an intermediate of the gas-phase ligand exchange GaHF2 + BH3 → GaH2F + BH2F, singlet, with both the old and the new bonds
functional: ωB97X-D3(BJ)
B–F separation for the bond created by the reaction: 1.53 Å
MBO(B–F) for the bond formed during the reaction: 0.63